hexagonal boron nitride, antisite boron on the nitrogen sublattice (B_N), at the measured lattice, charge -1, spin 1/2, about C3v symmetry, nucleus: B with 3 N at 1.45 Å, 2.87 Å from the atom with the most spin | r2SCAN on HSE06 geometries (remark: in a test radical the isotropic part was over 25% off the all-electron value) | ¹¹B Fermi contact term A_iso: -1.41 MHz | dipolar hyperfine coupling T of ¹¹B (A∥ = a_iso + 2T): 0.76 MHz